ZnNi6La12 (space group No. 204); r²SCAN; formation energy per atom -0.23 eV atom⁻¹
AgCuInGaTe4 (space group I-4); HSE; formation energy per atom -0.42 eV atom⁻¹